Calculated properties

We ran GLLB-SC on Al2SSe2 [Cc] and found that its electron band mass is 0.28 mₑ.
When PtRuLaSi2 [P4/nmm] is calculated with SevenNet-l3i5 (machine-learned potential), the elastic stiffness c44 is 38.96 GPa, the Hill-averaged Poisson ratio is 0.363, the v_L (polycrystal) is 4.759 km s⁻¹, the transverse sound velocity v_t of the polycrystalline aggregate is 2.208 km s⁻¹ and the Debye temperature Θ_D from the average sound velocity is 281.8 K.
We ran r²SCAN+D3(BJ) on C12H12Se4 [C2/m] (at 4.5 GPa) (remark: doubtful) and found that its orientationally averaged effective hole mass (harmonic average) is 0.662 mₑ.
We ran MACE-MPA-0 (machine-learned potential) on Ga2Sr3O6 [I4/mmm] and found that its formation energy is -2.55 eV per atom.